Simulation summary

Task: estimate the TASK on r2SCAN geometries result for AlN (P63mc) with S on 1.39% of the N sites (6.7×10²⁰ cm⁻³) (periodic array of neutral dopants, at the undoped r2SCAN lattice, site symmetry m, no spin-orbit coupling) (remark: not checked against measurements).
Answer: calculated average majority-spin in-gap impurity band energy relative to the VBM 4.41 eV, calculated bottom of the majority-spin impurity band in the band gap, measured from the valence band maximum 4.33 eV, calculated E_top − E_VBM of the majority-spin in-gap impurity band 4.44 eV, fractional occupation of the majority-spin impurity band in the band gap 100 %, S site-projected character of the majority-spin impurity band (IB) within the bandgap 0.0 % and projection of the spin-up (majority) in-gap impurity band onto the atoms adjacent to S 22 %

Task: estimate the LAK on r2SCAN+rVV10 geometries result for 2H-MoTe2 (P63/mmc) with F on 2.08% of the Te sites (5.4×10²⁰ cm⁻³) (bulk layered crystal, periodic array of neutral dopants, at the undoped r2SCAN+rVV10 lattice, site symmetry m, no spin-orbit coupling) (remark: not checked against measurements; another form is close in energy, and other methods may prefer it).
Answer: calculated average majority-spin in-gap impurity band energy relative to the VBM 0.18 eV, calculated bottom of the majority-spin impurity band in the band gap, measured from the valence band maximum 0.16 eV, calculated E_top − E_VBM of the majority-spin in-gap impurity band 0.21 eV, fractional occupation of the majority-spin impurity band in the band gap 100 %, F site-projected character of the majority-spin impurity band (IB) within the bandgap 4 % and projection of the spin-up (majority) in-gap impurity band onto the atoms adjacent to F 48 %

Q: What does TASK on r2SCAN geometries give for Zn2SnO4 (P4122) with W on 25% of the Sn sites (3.1×10²¹ cm⁻³) (periodic array of neutral dopants, at the undoped r2SCAN lattice, no spin-orbit coupling) (remark: not checked against measurements)?
A: The calculated average majority-spin in-gap impurity band energy relative to the VBM is 2.67 eV, the calculated bottom of the majority-spin impurity band in the band gap, measured from the valence band maximum is 2.49 eV, the calculated E_top − E_VBM of the majority-spin in-gap impurity band is 2.82 eV, the fractional occupation of the majority-spin impurity band in the band gap is 100 %, the W site-projected character of the majority-spin impurity band (IB) within the bandgap is 73 % and the projection of the spin-up (majority) in-gap impurity band onto the atoms adjacent to W is 16 %.

Q: What does LAK on r2SCAN geometries give for substitutionally Mo-doped Zn₂SnO₄ (P₄₁₂₂) (12.5% of Sn sites, 1.5×10²¹ cm⁻³) (periodic array of neutral dopants, at the undoped r2SCAN lattice, no spin-orbit coupling) (remark: not checked against measurements)?
A: The calculated average majority-spin in-gap impurity band energy relative to the VBM is 1.66 eV, the calculated bottom of the majority-spin impurity band in the band gap, measured from the valence band maximum is 1.56 eV, the calculated E_top − E_VBM of the majority-spin in-gap impurity band is 1.76 eV, the fractional occupation of the majority-spin impurity band in the band gap is 100 %, the Mo site-projected character of the majority-spin impurity band (IB) within the bandgap is 72 % and the projection of the spin-up (majority) in-gap impurity band onto the atoms adjacent to Mo is 17 %.

Q: What does r²SCAN give for diamond (Fd-3m) with 0.781% of the C atoms replaced by Ga (1.4×10²¹ cm⁻³) (periodic array of neutral dopants, at the undoped r2SCAN lattice, no spin-orbit coupling) (remark: not checked against measurements; its carriers are neither clearly free nor bound; the valence band edge is ill-defined)?
A: The calculated average majority-spin in-gap impurity band energy relative to the VBM is 0.19 eV, the calculated bottom of the majority-spin impurity band in the band gap, measured from the valence band maximum is -0.01 eV, the calculated E_top − E_VBM of the majority-spin in-gap impurity band is 0.48 eV, the fractional occupation of the majority-spin impurity band in the band gap is 91 %, the Ga site-projected character of the majority-spin impurity band (IB) within the bandgap is 19 % and the projection of the spin-up (majority) in-gap impurity band onto the atoms adjacent to Ga is 27 %.

Task: estimate the HSE06 on r2SCAN geometries result for 3C-SiC (F-43m) with O on 3.12% of the Si sites (1.5×10²¹ cm⁻³) (periodic array of neutral dopants, at the undoped r2SCAN lattice, site symmetry mm2, no spin-orbit coupling) (remark: not checked against measurements).
Answer: calculated average majority-spin in-gap impurity band energy relative to the VBM 0.45 eV, calculated bottom of the majority-spin impurity band in the band gap, measured from the valence band maximum 0.32 eV, calculated E_top − E_VBM of the majority-spin in-gap impurity band 0.55 eV, fractional occupation of the majority-spin impurity band in the band gap 100 %, O site-projected character of the majority-spin impurity band (IB) within the bandgap 20 % and projection of the spin-up (majority) in-gap impurity band onto the atoms adjacent to O 44 %

Task: estimate the HSE06 on r2SCAN geometries result for F-43m AlP containing 7.6×10²⁰ cm⁻³ of Si_P defects (3.12% of P sites) (periodic array of neutral dopants, at the undoped r2SCAN lattice, site symmetry -43m, no spin-orbit coupling) (remark: not checked against measurements; another form is close in energy, and other methods may prefer it; its carriers are neither clearly free nor bound; the valence band edge is ill-defined).
Answer: calculated average majority-spin in-gap impurity band energy relative to the VBM 0.08 eV, calculated bottom of the majority-spin impurity band in the band gap, measured from the valence band maximum -0.13 eV, calculated E_top − E_VBM of the majority-spin in-gap impurity band 0.19 eV, fractional occupation of the majority-spin impurity band in the band gap 100 %, Si site-projected character of the majority-spin impurity band (IB) within the bandgap 16 % and projection of the spin-up (majority) in-gap impurity band onto the atoms adjacent to Si 11 %

Q: What does LAK on r2SCAN+rVV10 geometries give for fluorine-doped 2H-WS₂ (P63/mmc) at a doping concentration of 2.3×10²¹ cm⁻³ (6.25% of S sites) (bulk layered crystal, periodic array of neutral dopants, at the undoped r2SCAN+rVV10 lattice, site symmetry m, no spin-orbit coupling) (remark: not checked against measurements; another form is close in energy, and other methods may prefer it)?
A: The calculated average majority-spin in-gap impurity band energy relative to the VBM is 0.07 eV, the calculated bottom of the majority-spin impurity band in the band gap, measured from the valence band maximum is -0.11 eV, the calculated E_top − E_VBM of the majority-spin in-gap impurity band is 0.19 eV, the fractional occupation of the majority-spin impurity band in the band gap is 100 %, the F site-projected character of the majority-spin impurity band (IB) within the bandgap is 7 % and the projection of the spin-up (majority) in-gap impurity band onto the atoms adjacent to F is 73 %.

Q: What does r²SCAN give for heavily Mo-doped α-Ga₂O₃ (R-3c), [Mo] = 6.5×10²⁰ cm⁻³ (1.56% of Ga sites) (periodic array of neutral dopants, at the undoped r2SCAN lattice, no spin-orbit coupling) (remark: not checked against measurements)?
A: The calculated average majority-spin in-gap impurity band energy relative to the VBM is 2.75 eV, the calculated bottom of the majority-spin impurity band in the band gap, measured from the valence band maximum is 2.71 eV, the calculated E_top − E_VBM of the majority-spin in-gap impurity band is 2.83 eV, the fractional occupation of the majority-spin impurity band in the band gap is 100 %, the Mo site-projected character of the majority-spin impurity band (IB) within the bandgap is 79 % and the projection of the spin-up (majority) in-gap impurity band onto the atoms adjacent to Mo is 13 %.

Q: What does r²SCAN give for AlN:Sn (P63mc, [Sn] = 3.0×10²¹ cm⁻³, 6.25% of Al sites) (periodic array of neutral dopants, at the undoped r2SCAN lattice, no spin-orbit coupling) (remark: not checked against measurements; its carriers are neither clearly free nor bound)?
A: The calculated average majority-spin in-gap impurity band energy relative to the VBM is 3.80 eV, the calculated bottom of the majority-spin impurity band in the band gap, measured from the valence band maximum is 3.14 eV, the calculated E_top − E_VBM of the majority-spin in-gap impurity band is 4.09 eV, the fractional occupation of the majority-spin impurity band in the band gap is 97 %, the Sn site-projected character of the majority-spin impurity band (IB) within the bandgap is 31 % and the projection of the spin-up (majority) in-gap impurity band onto the atoms adjacent to Sn is 54 %.

Q: What does LAK on r2SCAN+rVV10 geometries give for 2H-MoTe2 (P63/mmc) with Tc on 4.17% of the Mo sites (5.4×10²⁰ cm⁻³) (bulk layered crystal, periodic array of neutral dopants, at the undoped r2SCAN+rVV10 lattice, site symmetry mm2, no spin-orbit coupling) (remark: not checked against measurements; another form is close in energy, and other methods may prefer it)?
A: The calculated average majority-spin in-gap impurity band energy relative to the VBM is 0.39 eV, the calculated bottom of the majority-spin impurity band in the band gap, measured from the valence band maximum is 0.27 eV, the calculated E_top − E_VBM of the majority-spin in-gap impurity band is 0.45 eV, the fractional occupation of the majority-spin impurity band in the band gap is 100 %, the Tc site-projected character of the majority-spin impurity band (IB) within the bandgap is 22 % and the projection of the spin-up (majority) in-gap impurity band onto the atoms adjacent to Tc is 13 %.